HSE06 on r2SCAN geometries gives interstitial Hf at the Lomer edge dislocation in Si [Fd-3m] (Burgers vector 1/2⟨110⟩, line along ⟨110⟩, glide plane (001), core structure: 5/7 ring, one defect per 15.4 Å of line) (remark: not checked against measurements; the crystal between the cell's cores is strongly sheared) an equilibrium charge state q at the dislocation core for EF = E_VBM + Eg/2 of 0.00 e, a most stable charge state in the bulk with the Fermi level at mid-gap of 1 e, a Fermi level above the bulk VBM at which the defect at the core changes between charge states +1 and 0 of 0.33 eV, a Fermi level above the bulk VBM at which the defect in the bulk changes between charge states +3 and +2 of 0.07 eV, a Fermi level above the bulk VBM at which the defect in the bulk changes between charge states +2 and +1 of 0.25 eV and a Fermi level above the bulk VBM at which the defect in the bulk changes between charge states +1 and 0 of 0.95 eV.